crystal & symmetry & system & method & remark & result \\
\hline
Co₂Cu₂In₂BiSb & Pm, monoclinic & - & PET-OMat-S (machine-learned potential) & - & shear modulus (Hill average) 31.84 GPa; Young's modulus (Hill average) 85.28 GPa; highest zone-centre vibration of the computed cell 210.2 cm⁻¹; energy of mixing from CoCuInBi and CoCuInSb in the Pmn21 structure 9.095 meV/atom; Poisson's ratio (Hill average) 0.339; longitudinal speed of sound in a polycrystal 3.723 km/s \\
InCrBF6 & P1 & - & LDA+U & - & magnetic moment 0.44 μB per atom \\
Hf3Sn2Se5Te5 & P1 & neutral Se interstitial, 30-atom cell, from the pure elements & rVV10 & - & formation energy 0.03 eV \\
ordered Ba₀.₅Sr₀.₅ & - & (10-10) surface slab, thickness ≈ 11 Å, Cs substituted for the outermost Ba & DFT-PBEsol & - & density of states within about 0.2 eV of the Fermi level 1.680 states/eV per atom \\
Co₆Pd & I4/mmm, tetragonal & (100) surface, 3.8 Å thick & DFT-PBEsol & - & density of states within about 0.2 eV of the Fermi level 1.325 states/eV per atom; spin polarisation near the Fermi level -76.32 %; largest spin moment on one atom 1.968 μB \\
HfNbTi₂O₈ & Pmm2, orthorhombic & P atom occupying an O lattice site (PO) (site 8 of 8), 1 out of 16 & BEEF-vdW & doubtful: it includes the strain energy of another functional's geometry & substitution energy 5.70 eV \\
orthorhombic CuGeO₃ & Pmma, orthorhombic & As atom occupying an O lattice site (AsO) (3-fold site), 1 out of 18 & rVV10 & not the ground state & computed gap between filled and empty levels 0.000 eV \\
Sr₂Zn₆Sn₃ & P31m, trigonal & neutral vacancy on the Zn sublattice (VZn) (8-fold site), pure-element reservoirs, 33-atom supercell & DFT-r2SCAN & doubtful: it includes the strain energy of another functional's geometry & formation energy 0.84 eV \\
Sr₂MgPd₄Si₃ & P-4m2, tetragonal & neutral Si antisite on the Pd site (SiPd) (site 1 of 3), pure-element reservoirs, 40-atom supercell & DFT-HSE06 & doubtful: it includes the strain energy of another functional's geometry & formation energy 0.92 eV \\
ScTe₂ & C2/m, monoclinic & - & r²SCAN-L & - & density of states within about 0.4 eV of the Fermi level 0.359 states/eV per atom \\
ZrNi6Si4 & P-6m2 & Al substituting for Si (6-fold site), 1 in 12 & DFT (LDA) & doubtful: it includes the strain energy of another functional's geometry & substitution energy 0.34 eV \\
Sr₂AgZn & Amm2, orthorhombic & (010) surface, 9.1 Å thick & DFT-PBEsol & - & surface energy 0.60 J/m² \\
TiCu7Al5 & C2 & neutral Al vacancy (next to 6 Al, 7 Cu and 1 Ti), 26-atom cell, from the pure elements & PET-MAD-S 1.6 (machine-learned potential) & - & formation energy 2.06 eV \\
Cs4Na4Tl4BiSb3 & R3m & - & DFT-r2SCAN & - & formation energy -0.42 eV per atom \\
Ni₂GaGe₂ & Pmmn, orthorhombic & - & SevenNet-l3i5 (machine-learned potential) & - & volume 14.3 Å³ per atom \\
LiAgCl₂ & I-42d, tetragonal & neutral vacancy on the Li sublattice (VLi), 32-atom supercell & DFT-r2SCAN & - & mean outward shift of the defect site's first shell of neighbours -0.080 Å; largest shift of a host atom 0.404 Å \\
MgPSe3 & - & sheet & rev-vdW-DF2 & - & electron affinity 3.97 eV \\
CsCrTe₂ & R-3m, rhombohedral & (11-20) surface, 8.3 Å thick & DFT-r2SCAN & - & mean distance to the nearest neighbour 2.969 Å; distance between the film's outermost nuclei 7.569 Å; shortest distance between two atoms 2.640 Å \\
TiV2C2 & - & (11-20) film, about 7 Å thick (on the ordered crystal's own axes), with Zr for the outermost Ti & PBEsol+DMFT & - & largest lasting moment of a d shell in the paramagnet 0.481 μB; largest instantaneous moment of a d shell 1.897 μB; mass enhancement of the quasiparticles 1.328 \\
Mg2Ge2P3Sb & C2 & - & DFT-HSE06 & - & volume 23.9 Å³ per atom \\
Lu₃Au₃Sb₄ & I-43d, cubic & As atom occupying a Sb lattice site (AsSb), 1 out of 16 & DFT-PBEsol & - & substitution energy 0.06 eV \\
La₄Ti₂Zn₂Bi₃AsO₄ & Fmm2, orthorhombic & - & DFT-HSE06 & - & computed band gap 0.00 eV \\
Y₂GaSi₂ & - & (100) surface slab, around 8 Å in thickness, indices relative to the ordered structure's axes, outermost Y exchanged for La & HISS & - & computed band gap 0.00 eV \\
Rb₂AgVSe₄ & Fddd, orthorhombic & (100) surface, 5.9 Å thick & DFT-HSE06 & - & computed band gap 0.97 eV \\